Calculated properties

compound, symmetry, system, theory, remark, result
Mn₁₅BaS₁₆, No. 166, -, HSE06, -, formation energy -1.2 eV/atom
MgSnO₄H₂, No. 14, -, r²SCAN+rVV10, -, "electrons' distance to the next band at their edge 2.22 eV; holes' least distance to the next band, among the states near their edge 0.00 eV; hole mass in the lightest direction 2.69 mₑ; hole mass in the heaviest direction 9.60 mₑ; distance from the holes' edge to the other spin's 0.00 eV; holes' distance to the next band at their edge 0.07 eV"
B20 CoGe, No. 198, -, r²SCAN, -, formation energy 0.0 eV/atom
Nb2ReRuAu2, P4mm, (001) surface, r²SCAN, -, adsorption energy of whole H2O in r2SCAN -0.32 eV
RaCl₂, No. 62, -, r²SCAN+rVV10, -, volume 31 Å³/atom
NaHf2RuBi2, P4/mmm, -, r²SCAN, -, magnetic moment 0.0 μB/atom
FeNiSb6, Pn-3, neutral Ni vacancy, r²SCAN, -, change of the net moment by a vacancy 0.00 μB
LiPt2Al, P4/mmm, -, r²SCAN, -, bulk modulus 167 GPa
ScCsTe₂(110), No. 140, -, r²SCAN, -, ionization potential 3.7 eV
NbNi5Zn2Sb2, I4/mmm, -, r²SCAN, the magnetic order is undecided, magnetic moment 0.0 μB/atom
Ge₂SiP₄(100), No. 121, -, r²SCAN, -, work function 5.2 eV
AlSc₃Mn₂O₈, No. 11, -, r²SCAN+U, -, formation energy -3.2 eV/atom
Ca₄O₆C, No. 147, -, r²SCAN, -, volume 13 Å³/atom
PdAgF₄, No. 12, -, r²SCAN, -, magnetic moment 0.0 μB/atom
HfZr2Si, P42/n, (111) surface, r²SCAN, -, work function 3.8 eV
Fe5Ir4Al, Cmmm, -, r²SCAN, -, shear modulus 111 GPa; Young's modulus 286 GPa
Ba3HfO5, P4/ncc, -, r²SCAN, -, formation energy -3.2 eV/atom
CaZnGe2N4, I-4, -, r²SCAN, -, density 5.10 g/cm³; energy above competing phases 78 meV/atom; cohesive energy 4.28 eV/atom
GeSb₂O₆, No. 149, -, r²SCAN+rVV10, -, bulk modulus 162 GPa
Be₃Ir₅Si₂, No. 87, H in an interstitial position, r²SCAN, -, binding energy of one added H atom -1.52 eV; volume that one added H atom takes up 3.4 Å³; change of the cell's net moment with one H atom added 0.00 μB
OsIrSbTeSeS, No. 4, -, r²SCAN+rVV10, -, formation energy -0.4 eV/atom
SnNaTe, No. 164, -, r²SCAN+rVV10, -, formation energy -0.5 eV/atom
Au₁₇Ag₉Nd, No. 44, -, r²SCAN, -, shear modulus 20 GPa; Young's modulus 58 GPa
TaAgO₃(101̄1), No. 167, -, r²SCAN+rVV10, may be polar, surface energy 1.7 J/m2
CrNb₃₁Ge₁₅B, No. 8, -, PBEsol, -, shear modulus 100 GPa; Young's modulus 256 GPa
HgBaSe₂, No. 62, -, "the study of doping limits (r²SCAN, against HSE06's band edges)", -, p-type doping limit above the valence-band top 0.37 eV
SiPSe, No. 52, -, HSE06+D3, -, theoretical least direct gap 2.72 eV; theoretical band gap with spin-orbit coupling 2.42 eV; density 3.54 g/cm³; energy above competing phases 69 meV/atom
In₂MgO₄(101), No. 74, -, r²SCAN, -, surface energy 1.6 J/m2
NbYCa₂O₆, No. 14, -, r²SCAN, -, theoretical band gap 4.0 eV
SnAl₄In₃Zn₂MgSbN₁₂, No. 1, N monovacancy, "the study of a defect (r²SCAN, against HSE06's band edges)", -, "defect's formation energy in mid-gap, under the growth that favours it 1.41 eV"
Ta₁₂ScBi₃O₃₆(201̄), No. 6, -, r²SCAN, -, surface energy 0.9 J/m2
CdRbAs, No. 129, -, r²SCAN+rVV10, -, formation energy -0.5 eV/atom